{"formula": "Zr4Co2In4Sn(001) slab", "sg": "P2/m", "case": "Sn termination above ZrIn and, on the other side, ZrIn termination above In", "xc": "r²SCAN", "mean surface energy [J/m²]": 1.21, "mean tensile surface stress averaged over directions [N/m]": 1.4}
{"formula": "Si", "case": "(O_i–H_i) defect complex", "xc": "r²SCAN", "metastable transition level above valence band (+1/0) [eV]": 0.64, "metastable transition level above valence band (0/-1) [eV]": 0.32}
{"formula": "orthorhombic Ag2SO4", "sg": "Fddd", "case": "Li on Ag's site, in the growth that favours it most", "xc": "r2SCAN with HSE06 band edges", "formation energy with Fermi level at valence band top (charge 0) [eV]": 0.35}
{"formula": "ordered SrZr0.75Ti0.25O3", "sg": "P-1", "xc": "r2SCAN with HSE06 band edges", "remark": "only lower bounds", "p type limit above valence band [eV]": 1.29, "n type limit below conduction band [eV]": -0.66}
{"formula": "ordered AgGa0.5Al0.5Se2(101) slab", "sg": "I-4", "case": "Ag termination above Se, Ag, Se and Ga and, on the other side, Se termination above Al", "xc": "r2SCAN+rVV10", "mean surface energy [J/m²]": 0.54, "mean tensile surface stress averaged over directions [N/m]": 0.1}
{"formula": "Ca2NbN3", "sg": "C2/c", "case": "point defect V_N⁰, Wyckoff site 8f, x = 0.14, y = 0.44, z = 0.06, N-rich chemical potential", "xc": "r²SCAN", "unrelaxed formation energy [eV]": 4.05}
{"formula": "chalcopyrite CaGeN2(100) slab", "case": "N termination above half a plane of N and Ca2Ge2, from the bulk band edges", "xc": "HSE", "electron affinity [eV]": 1.38}
{"formula": "Gd3Co2Ge4", "sg": "C2/m", "case": "(100) surface, ending in half a plane of Gd over Ge", "xc": "r²SCAN", "moment within spheres of topmost atoms (Gd) [μB]": 7.19, "moment within spheres of topmost atoms (Co) [μB]": 1.11}